First-principles data

[HSE12] Al4Y6CdMg (#123): density of states within about 0.4 eV of the Fermi level = 0.363 states/eV per atom
[r2SCAN] Pt2PdCo3 (#38), NM calculation: density of states within about 0.4 eV of the Fermi level = 2.283 states/eV per atom
[WC] NbIrSi (Pnma), on the lattice of ZrIrSi: density of states within about 0.4 eV of the Fermi level = 0.491 states/eV per atom
[LDA] Nb3TiO8 (#164): density of states within about 0.4 eV of the Fermi level = 0.798 states/eV per atom, largest spin moment on one atom = 0.000 μB, spin polarisation near the Fermi level = 16.77 %